Calculated properties

Within r2SCAN+rVV10, HgZnSn2P4 in I-4 is found to have a binding energy of a hydrogen-like donor of 3.5 meV, an orbital radius of a hydrogen-like donor of 133.3 Å and a static permittivity that screens a point charge of 15.2.